K4H3Br [Pmmm] | vdW-DF3-opt2 | enthalpy of formation -0.67 eV/atom
Sr3CaZn2N3Cl3 [Cm] | r2SCAN | enthalpy of formation -1.31 eV/atom
CdSe [P6_3/mmc] | LDA | enthalpy of formation -0.41 eV/atom [observed: CdSe (α, P63mc): formation enthalpy -136.6 kJ/mol, or -0.7079 eV/atom (298.15 K, emf)]
NiCu3 [Cmmm] | r2SCAN | enthalpy of formation 0.02 eV/atom
TiTaNb2 [F-43m] | r2SCAN | enthalpy of formation 0.05 eV/atom
BaSr3Sn2S8 [C2] | HSE06 | enthalpy of formation -1.56 eV/atom
Y3Sc3AuSi2 [P-62m] | HSE06 (remark: doubtful: it includes the strain energy of another functional's geometry) | enthalpy of formation -0.67 eV/atom
Mg3CdS4 [Cmmm] | TPSS | enthalpy of formation -1.30 eV/atom
CuAl3P2Se2 [P-4m2] | PBEsol | enthalpy of formation -0.58 eV/atom
WVRh6 [P-6m2] | r2SCAN+SOC | enthalpy of formation -0.35 eV/atom
MgYCu4 [F-43m] | r2SCAN | enthalpy of formation -0.23 eV/atom
BaPtAs2O8 [C2/m] | PBEsol | enthalpy of formation -1.47 eV/atom
CdZn3Se3Te [R3m] | LDA | enthalpy of formation -0.53 eV/atom
MgBeCu2F8 [P-1] | SevenNet-l3i5 (machine-learned potential) | enthalpy of formation -2.40 eV/atom
Rb2Pt3Se4 [Fmmm] | LDA | enthalpy of formation -0.65 eV/atom
HfPt2Se5Te [Cm] | optB88-vdW | enthalpy of formation -0.62 eV/atom
SnGeS3 [R-3] | LDA (remark: doubtful: it includes the strain energy of another functional's geometry) | enthalpy of formation -0.30 eV/atom
SrBi2S4 [R-3m] | rVV10 | enthalpy of formation -1.01 eV/atom
chalcopyrite LiGaSe2 | SevenNet-0 (machine-learned potential) | enthalpy of formation -0.92 eV/atom
NaBO2 [I-42d] | RPA@r2SCAN | enthalpy of formation -2.42 eV/atom [observed: NaBO2 (R-3c): formation enthalpy -977 kJ/mol, or -2.531 eV/atom (298 K)]
Ta2VC [P63/mmc] | vdW-DF-cx | enthalpy of formation -0.24 eV/atom
ScIrPdIn [I-4m2] | LDA | enthalpy of formation -0.76 eV/atom
AuSbTe [C2/c] | PBEsol+D3(BJ) (remark: doubtful: it includes the strain energy of another functional's geometry) | enthalpy of formation -0.02 eV/atom
Sb2S2Se [R3m] | LDA | enthalpy of formation -0.32 eV/atom